* Mo(N(CH3)2)4(ads) → Mo(CH3NCH2)(N(CH3)2)3(ads) + H(ads) on the Mo(321) surface precovered with 10.8 NH per nm², A = 1.67 nm²: r2SCAN+rVV10//rev-vdW-DF2 (remark: the same calculation in rev-vdW-DF2 missed its lab check on clean surfaces' barriers) activation barrier from the adsorbed reactant 0.85 eV, energy of the transition state relative to the gas-phase reactant 0.02 eV
* Si2H6* ⟶ SiH3SiH2* + H* on a 3.4 nm⁻² EtCp-precovered, Si-terminated CoSi2(111) surface, A = 1.49 nm²: RPBE//rev-vdW-DF2 (remark: the layer has a lower arrangement that the search missed; the barrier may be too high, as the path starts above the reactants' lowest state; a lower path may have been missed; the reactant is unbound in this method, so this means little) activation barrier from the adsorbed reactant 2.98 eV
* the reaction SiH3CH3* → CH3* + SiH3* on Co/Si-terminated CoSi(100) precovered with 8.5 Cl per nm², 1.17 nm² cell: r2SCAN+rVV10//rev-vdW-DF2 (remark: the same calculation in rev-vdW-DF2 missed its lab check on clean surfaces' barriers; the surface itself rearranges; the saddle has no imaginary mode on a rigid slab; the layer rearranges into a higher form than its reference, and a lower one may exist; the slab's lower magnetic state isn't used) activation barrier from the adsorbed reactant 2.65 eV, reverse activation barrier from the separately adsorbed products 1.44 eV
* the reaction N2H4* → NH2NH* + H* on Ru(10-15) precovered with 5.9 C2H5 per nm², 1.35 nm² cell: rev-vdW-DF2 (remark: this method missed its lab check on clean surfaces' barriers; the layer has a lower arrangement that the search missed; the barrier may be too high, as the path starts above the reactants' lowest state; the search may have missed a lower arrangement of the layer) activation barrier from the adsorbed reactant 0.79 eV, energy of the transition state less that on the clean surface, both relative to the gas 1.16 eV
* elimination of one N(CH3)2 ligand from surface-bound Al(N(CH3)2)2(cyclopentadienyl), leaving Al(N(CH3)2)(cyclopentadienyl)* and N(CH3)2* on the Al-terminated (10-11) face of Ni2Al3: r2SCAN+rVV10//rev-vdW-DF2 (remark: the same calculation in rev-vdW-DF2 missed its lab check; an adsorbate's ring lies on the surface, and has nearly left its metal) activation barrier from the adsorbed reactant 0.99 eV
* reaction Al(N(CH3)2)(Me-amd)* → Al(N(CH3)2)* + Me-amd* on Al/Cu-terminated η2-CuAl(001) (axes b < c < a), Me-amd: N,N'-dimethylacetamidinate: r2SCAN+rVV10//rev-vdW-DF2 (remark: the same calculation in rev-vdW-DF2 missed its lab check; the saddle has no imaginary mode on a rigid slab; DFT didn't follow the whole path) activation barrier from the adsorbed reactant 1.05 eV
* C–SiI3 bond scission in cyclo[CH(SiI3)CHCHCHCH]* giving (Cp)* + SiI3* on Mo/Si-terminated tetragonal MoSi2(110): r2SCAN+rVV10//rev-vdW-DF2 (remark: the same calculation in rev-vdW-DF2 missed its lab check; the path may rise further; only an estimate, as no saddle converged) activation barrier from the adsorbed reactant 0.22 eV, energy of the transition state relative to the gas-phase reactant -2.68 eV
* the reaction Si2Cl6* → SiCl2SiCl3* + Cl* on Si-terminated Mo3Si(110) precovered with 8.9 Si per nm², 1.35 nm² cell: RPBE//rev-vdW-DF2 (remark: the saddle is mainly another motion than the bond's breaking; the reactant is unbound in this method, so this means little) activation barrier from the adsorbed reactant 0.81 eV